First-principles data

Formula & Symmetry & System & Method & Remark & Substitution energy [eV] \\
\hline
wurtzite cadmium sulphide & - & substitutional antimony on the sulfur site, 1 in 18 & RPBE & - & 2.8 \\
WMo$_{2}$CrN$_{4}$ & P$\bar{3}$m1, no. 164 & substitutional indium on the chromium site, 1 in 4 & MACE-MPA-0 (machine-learned potential) & - & 2.9 \\
rock-salt hafnium nitride & Fm$\bar{3}$m, no. 225 & substitutional carbon on the nitrogen site, 1 in 16 & r²SCAN & doubtful: it includes the strain energy of another functional's geometry & 1.1 \\
Al4SbP3 & P-43m & Sn substituting for Sb, 1 in 4 & MACE-MPA-0 (machine-learned potential) & - & 0.9 \\
Ca3NSb & Pm-3m & Te substituting for Sb, 1 in 7 & MACE-MPA-0 (machine-learned potential) & - & -0.5 \\
GeSb$_{2}$Te$_{4}$ (GST124) & R3m, no. 160 & substitutional indium on the germanium site, 1 in 4 & rev-vdW-DF2 & - & -0.3 \\
Mo$_{2}$SSe$_{2}$Te & P3m1, no. 156 & substitutional arsenic on the selenium site (site 1 of 2), 1 in 8 & PBE+D3(BJ) & - & 1.3 \\
FeNiB$_{2}$ & Amm2, no. 38 & substitutional gallium on the iron site, 1 in 6 & PBE & - & 2.6 \\
TiWC & P3m1, no. 156 & substitutional magnesium on the titanium site, 1 in 9 & PET-OMat-S (machine-learned potential) & - & 2.4 \\
CGeSi$_{14}$ & P$\bar{4}$2m, no. 111 & substitutional phosphorus on the silicon site (site 4 of 5), 1 in 28 & PBE & doubtful & 0.2 \\
ordered Si$_{0.5}$Ge$_{2.5}$N$_{4}$ & Cc, no. 9 & substitutional oxygen on the nitrogen site (site 6 of 8), 1 in 16 & PBEsol & - & -0.4 \\
As (arsenic) & Cmce, no. 64 & silicon substitutional, 1 in 24 & r²SCAN & doubtful: it includes the strain energy of another functional's geometry & 0.9 \\
Al3PAs2 & Imm2 & Cd substituting for Al (next to 2 As and 2 P), 1 in 15 & rSCAN & doubtful: it includes the strain energy of another functional's geometry & 1.9 \\
Zr3Si5C8 & P-4 & P substituting for Si (site 4 of 4), 1 in 10 & PET-OMat-S+D3(BJ) (machine-learned potential) & - & 0.8 \\
Ni$_{2}$Zn$_{2}$SbAs & P4mm, no. 99 & substitutional phosphorus on the arsenic site, 1 in 4 & PET-OMAD-S (machine-learned potential) & - & 0.0 \\
zinc-blende gallium nitride & F$\bar{4}$3m, no. 216 & substitutional silicon on the gallium site, 1 in 16 & optB88-vdW & doubtful: it includes the strain energy of another functional's geometry & 0.0 \\
MgCd2S2Se & Cm & Cl substituting for S (next to 3 Cd and 1 Mg), under -2.4% of biaxial strain in the (11-20) plane (on the ordered crystal's own axes), 1 in 8 & PBEsol & - & 0.7 \\
SnSiO4 & Cmmm & N substituting for O (3-fold site), 1 in 16 & PBE & - & 4.5 \\
HfMoAs$_{4}$ & Cm, no. 8 & substitutional zinc on the arsenic site (next to 3 As, 2 Hf and 3 Mo), 1 in 24 & MACE-MPA-0 (machine-learned potential) & - & 1.1 \\
zeta′-Au$_{5}$Sn & - & substitutional antimony on the tin site, 1 in 4 & PET-OMAD-S (machine-learned potential) & - & 0.5 \\
InGaP2 & R3m & Pb substituting for In (site 1 of 2), 1 in 8 & PBEsol & - & 1.6 \\
ordered Mg$_{0.5}$Cd$_{0.5}$S & P3m1, no. 156 & substitutional tellurium on the sulfur site (next to 1 Cd and 3 Mg), 1 in 18 & SCAN & doubtful: it includes the strain energy of another functional's geometry & 1.4 \\
Al$_{3}$As$_{2}$Sb & P3m1, no. 156 & substitutional silicon on the antimony site, 1 in 4 & PBE & doubtful: it includes the strain energy of another functional's geometry & 0.8 \\
ordered ZnS$_{0.2}$Te$_{0.8}$ & R3m, no. 160 & substitutional antimony on the zinc site (site 2 of 5), 1 in 20 & PET-OMat-S (machine-learned potential) & - & 1.7 \\
SbNbS$_{4}$ & P3m1, no. 156 & substitutional titanium on the niobium site, 1 in 4 & PBE+D3(BJ) & - & -0.8 \\
SrTiO$_{3}$ (STO) & P4/mbm, no. 127 & substitutional chlorine on the oxygen site (site 2 of 2), 1 in 18 & SevenNet-l3i5 (machine-learned potential) & - & 3.3 \\
NbW2MoSe8 & Pmm2 & Sb substituting for W (site 2 of 2), 1 in 4 & PET-OMat-S (machine-learned potential) & doubtful: it includes the strain energy of another functional's geometry & 3.6 \\
Ba$_{2}$ZrSnO$_{6}$ & P4/mmm, no. 123 & substitutional scandium on the barium site, 1 in 6 & PW91 & doubtful: it includes the strain energy of another functional's geometry & 1.4 \\
MoRe3S4Te4 & R3m & Sb substituting for Mo, 1 in 4 & PBEsol & - & 3.0 \\
L12 ScPt$_{3}$ & Pm$\bar{3}$m, no. 221 & substitutional zirconium on the scandium site, 1 in 8 & PET-OMat-S (machine-learned potential) & - & -0.2 \\
ScPb$_{2}$TaO$_{6}$ & Pmm2, no. 25 & substitutional bismuth on the lead site, 1 in 8 & PBEsol & - & 1.4 \\
ZrSe$_{2}$ (zirconium diselenide) & P$\bar{3}$m1, no. 164 & substitutional phosphorus on the selenium site, under +0.75% of biaxial strain in the (0001) plane, 1 in 18 & PBE+D3(BJ) & doubtful & 1.7 \\